Computed values

When Ag3SCl2 (space group Immm) is calculated with SevenNet-l3i5 (machine-learned potential) (remark: doubtful: it relaxed to a cell whose proportions differ from the given one's by over 8%), the shear modulus (VRH average) is 7.49 GPa, the E_VRH is 21.24 GPa, the Poisson's ratio ν_H in the Hill approximation is 0.418, the v_L (polycrystal) is 3.068 km s⁻¹, the transverse wave speed c_T in a polycrystalline solid is 1.148 km s⁻¹ and the Debye temperature from elastic wave velocities is 141.1 K.
We ran MACE-MPA-0 (machine-learned potential) on Zn₂Cu₉ (space group C2/m, monoclinic) and found that its shear modulus (VRH average) is 41.50 GPa, its E_VRH is 111.8 GPa, its Poisson's ratio ν_H in the Hill approximation is 0.346, its v_L (polycrystal) is 4.532 km s⁻¹, its transverse wave speed c_T in a polycrystalline solid is 2.198 km s⁻¹ and its Debye temperature from elastic wave velocities is 318.2 K.
When CeNF (space group R-3m) (on the lattice of ThNF) is calculated with SevenNet-0 (machine-learned potential), the shear modulus (VRH average) is 31.42 GPa, the E_VRH is 74.93 GPa, the C11 is 155.3 GPa, the C12 is 64.95 GPa, the C13 is 25.69 GPa and the C33 is 19.19 GPa.
When Cu₂HPSe₄ (space group P1, triclinic) is calculated with SevenNet-0 (machine-learned potential), the shear modulus (VRH average) is 11.49 GPa, the E_VRH is 30.62 GPa, the Poisson's ratio ν_H in the Hill approximation is 0.332, the v_L (polycrystal) is 3.046 km s⁻¹, the transverse wave speed c_T in a polycrystalline solid is 1.528 km s⁻¹ and the Debye temperature from elastic wave velocities is 187.9 K.
When GdCa₃NP₂ (space group Immm, orthorhombic) is calculated with GGA-PBEsol, the shear modulus (VRH average) is 47.79 GPa, the E_VRH is 117.1 GPa, the max. atomic spin moment m_s is 6.758 Bohr magnetons, the Poisson's ratio ν_H in the Hill approximation is 0.225, the v_L (polycrystal) is 5.935 km s⁻¹ and the transverse wave speed c_T in a polycrystalline solid is 3.537 km s⁻¹.
When Pd₇Rh (space group Fm3̄m, cubic) is calculated with MACE-MPA-0 (machine-learned potential), the shear modulus (VRH average) is 55.66 GPa, the E_VRH is 149.0 GPa, the C11 is 191.5 GPa, the C12 is 134.3 GPa, the C44 is 86.79 GPa and the Poisson's ratio ν_H in the Hill approximation is 0.338.
We ran GFN1-xTB (tight binding) on Pd7In (space group I4/mmm) and found that its shear modulus (VRH average) is 29.93 GPa, its E_VRH is 83.62 GPa, its C11 is 158.9 GPa, its C12 is 128.7 GPa, its C13 is 121.2 GPa and its C33 is 157.5 GPa.
When Al₄Zn₄CaSrN₈ (space group P1, triclinic) is calculated with SevenNet-0 (machine-learned potential), the shear modulus (VRH average) is 58.32 GPa, the E_VRH is 150.3 GPa, the Poisson's ratio ν_H in the Hill approximation is 0.289, the v_L (polycrystal) is 6.506 km s⁻¹, the transverse wave speed c_T in a polycrystalline solid is 3.545 km s⁻¹ and the Debye temperature from elastic wave velocities is 512.6 K.
We ran r²SCAN on Al₃GaN₄ (space group R3m, rhombohedral) and found that its shear modulus (VRH average) is 126.9 GPa, its E_VRH is 316.4 GPa, its C11 is 419.2 GPa, its C12 is 122.9 GPa and its C13 is 82.88 GPa.
When Sn₂AgCo₉ (space group P3̄m1, trigonal) is calculated with MACE-MPA-0 (machine-learned potential), the shear modulus (VRH average) is 29.87 GPa, the E_VRH is 84.74 GPa, the C11 is 257.0 GPa, the C12 is 142.5 GPa, the C13 is 122.7 GPa and the C33 is 267.5 GPa.
We ran MACE-MPA-0 (machine-learned potential) on Ti₅B₆ (space group Cmmm, orthorhombic) and found that its shear modulus (VRH average) is 196.2 GPa, its E_VRH is 456.4 GPa, its Poisson's ratio ν_H in the Hill approximation is 0.163, its v_L (polycrystal) is 10.27 km s⁻¹, its transverse wave speed c_T in a polycrystalline solid is 6.517 km s⁻¹ and its Debye temperature from elastic wave velocities is 992.3 K.
We ran PET-OMat-S (machine-learned potential) on Ti₂Mn₂CSi₂ (space group I4/mmm, tetragonal) and found that its shear modulus (VRH average) is 86.68 GPa, its E_VRH is 221.3 GPa, its C11 is 323.5 GPa, its C12 is 107.0 GPa, its C13 is 72.62 GPa and its C33 is 335.6 GPa.
We ran rVV10 on Y₂OS₂ (space group P4/nmm, tetragonal) (lattice parameters set to Bi₂OS₂ values) and found that its shear modulus (VRH average) is 18.14 GPa, its E_VRH is 48.97 GPa, its C11 is 121.2 GPa, its C12 is 22.49 GPa and its C13 is 26.41 GPa.
When RhRu₉ (space group P6̄m2, hexagonal) is calculated with SevenNet-0 (machine-learned potential), the shear modulus (VRH average) is 22.77 GPa, the E_VRH is 66.53 GPa, the C11 is 297.4 GPa, the C12 is 276.0 GPa, the C13 is 260.5 GPa and the C33 is 372.3 GPa.
We ran N12 on Fe₂SrO₆ (space group P6₃/mcm, hexagonal) (remark: not the ground state) and found that its shear modulus (VRH average) is 44.30 GPa, its E_VRH is 117.3 GPa, its C11 is 202.9 GPa, its C12 is 104.8 GPa, its C13 is 67.26 GPa and its C33 is 143.2 GPa.
When Al₂Ca₂SiGeO₈F₂ (space group C2, monoclinic) is calculated with GGA-PBEsol, the shear modulus (VRH average) is 67.99 GPa, the E_VRH is 172.3 GPa, the Poisson's ratio ν_H in the Hill approximation is 0.267, the v_L (polycrystal) is 7.553 km s⁻¹ and the transverse wave speed c_T in a polycrystalline solid is 4.259 km s⁻¹.
When CO₂ (carbon dioxide) (space group P4₂/mnm, tetragonal) is calculated with vdW-DF-cx, the shear modulus (VRH average) is 2.67 GPa, the E_VRH is 6.85 GPa, the C11 is 6.29 GPa, the C12 is 4.67 GPa and the C13 is 4.62 GPa. In the lab, CO2 (solid, Pa-3) shows a Young's modulus of 13.12 GPa (80 K).
When RhTa (space group Pmma, orthorhombic) is calculated with SevenNet-l3i5 (machine-learned potential), the shear modulus (VRH average) is 37.41 GPa, the E_VRH is 106.6 GPa, the ω_max(Γ) of the simulation cell is 190.6 cm^-1, the Poisson's ratio ν_H in the Hill approximation is 0.425, the v_L (polycrystal) is 4.426 km s⁻¹ and the transverse wave speed c_T in a polycrystalline solid is 1.598 km s⁻¹.
We ran MACE-MPA-0 (machine-learned potential) on SnCo₂Cr (space group Fm3̄m, cubic) and found that its shear modulus (VRH average) is 55.70 GPa, its E_VRH is 149.3 GPa, its C11 is 183.4 GPa, its C12 is 142.2 GPa, its C44 is 105.5 GPa and its Poisson's ratio ν_H in the Hill approximation is 0.340.
When Cd₃Ag₂Y₂ (space group C2/m, monoclinic) is calculated with PET-OMat-S (machine-learned potential), the shear modulus (VRH average) is 23.72 GPa, the E_VRH is 63.34 GPa, the Poisson's ratio ν_H in the Hill approximation is 0.335, the v_L (polycrystal) is 3.575 km s⁻¹, the transverse wave speed c_T in a polycrystalline solid is 1.781 km s⁻¹ and the Debye temperature from elastic wave velocities is 208.7 K.
We ran PET-OMAD-S (machine-learned potential) on ScGaIn₄Sb₆ (space group Pmm2, orthorhombic) and found that its shear modulus (VRH average) is 15.21 GPa, its E_VRH is 40.84 GPa, its Poisson's ratio ν_H in the Hill approximation is 0.342, its v_L (polycrystal) is 3.436 km s⁻¹, its transverse wave speed c_T in a polycrystalline solid is 1.683 km s⁻¹ and its Debye temperature from elastic wave velocities is 174.4 K.
We ran PET-MAD-S 1.6 (machine-learned potential) on CaTl2I4 (space group C2/m) and found that its shear modulus (VRH average) is 7.12 GPa, its E_VRH is 17.44 GPa, its Poisson's ratio ν_H in the Hill approximation is 0.225, its v_L (polycrystal) is 1.931 km s⁻¹, its transverse wave speed c_T in a polycrystalline solid is 1.151 km s⁻¹ and its Debye temperature from elastic wave velocities is 109.0 K.
When SNAS (Sr₃Al₃Si₂NbO₁₄) is calculated with r²SCAN, the shear modulus (VRH average) is 56.51 GPa, the E_VRH is 144.2 GPa, the C11 is 164.9 GPa, the C12 is 65.08 GPa and the C13 is 76.34 GPa.
We ran MACE-MPA-0 (machine-learned potential) on Ag₈Ni (space group I4/mmm, tetragonal) and found that its shear modulus (VRH average) is 29.06 GPa, its E_VRH is 78.57 GPa, its C11 is 136.2 GPa, its C12 is 48.93 GPa, its C13 is 78.97 GPa and its C33 is 108.1 GPa.
We ran MACE-MPA-0 (machine-learned potential) on FeBiNa₂O₄ (space group P2/m, monoclinic) and found that its shear modulus (VRH average) is 48.59 GPa, its E_VRH is 123.3 GPa, its ω_max(Γ) of the simulation cell is 501.8 cm^-1, its Poisson's ratio ν_H in the Hill approximation is 0.269, its v_L (polycrystal) is 5.130 km s⁻¹ and its transverse wave speed c_T in a polycrystalline solid is 2.885 km s⁻¹.
We ran Stillinger-Weber (force field) on HgCd₅S₃Te₃ (space group Cm, monoclinic) and found that its shear modulus (VRH average) is 25.10 GPa, its E_VRH is 64.54 GPa, its Poisson's ratio ν_H in the Hill approximation is 0.286, its v_L (polycrystal) is 3.764 km s⁻¹, its transverse wave speed c_T in a polycrystalline solid is 2.062 km s⁻¹ and its Debye temperature from elastic wave velocities is 222.5 K.
When MgGeTeO₆ (space group P312, trigonal) is calculated with r²SCAN, the shear modulus (VRH average) is 81.03 GPa, the E_VRH is 203.9 GPa, the C11 is 336.9 GPa, the C12 is 134.9 GPa and the C13 is 60.57 GPa.
We ran SevenNet-l3i5 (machine-learned potential) on Pb₄SbBr₅ (space group C2/m, monoclinic) and found that its shear modulus (VRH average) is 4.05 GPa, its E_VRH is 10.63 GPa, its Poisson's ratio ν_H in the Hill approximation is 0.312, its v_L (polycrystal) is 1.639 km s⁻¹, its transverse wave speed c_T in a polycrystalline solid is 0.857 km s⁻¹ and its Debye temperature from elastic wave velocities is 83.03 K.
We ran r²SCAN on AlRuNbMg (space group F4̄3m, cubic) and found that its shear modulus (VRH average) is 75.36 GPa, its E_VRH is 196.3 GPa, its C11 is 223.0 GPa, its C12 is 137.3 GPa and its C44 is 110.0 GPa.
When Pb₂Ta₂O₇ (lead pyrotantalate) (space group Fd3̄m, cubic) (lattice parameters set to Ca₂Ta₂O₇ values) is calculated with MACE-MPA-0 (machine-learned potential), the shear modulus (VRH average) is 80.60 GPa, the E_VRH is 216.4 GPa, the C11 is 309.5 GPa, the C12 is 188.6 GPa, the C44 is 97.74 GPa and the Poisson's ratio ν_H in the Hill approximation is 0.342.
We ran SevenNet-l3i5 (machine-learned potential) on VLuAsO (space group Pmma, orthorhombic) and found that its shear modulus (VRH average) is 32.60 GPa, its E_VRH is 88.65 GPa, its Poisson's ratio ν_H in the Hill approximation is 0.360, its v_L (polycrystal) is 4.475 km s⁻¹, its transverse wave speed c_T in a polycrystalline solid is 2.095 km s⁻¹ and its Debye temperature from elastic wave velocities is 269.4 K.
We ran SevenNet-l3i5 (machine-learned potential) on TiPd7 (space group Fm-3m) (at 3 GPa) and found that its shear modulus (VRH average) is 62.37 GPa, its E_VRH is 170.1 GPa, its C11 is 253.8 GPa, its C12 is 184.8 GPa, its C44 is 92.61 GPa and its Poisson's ratio ν_H in the Hill approximation is 0.364.